* CaAu3 (#194): DFT-r2SCAN nearest neighbours (Au–Au) 2.94 Å, nearest neighbours (Ca–Au) 3.03 Å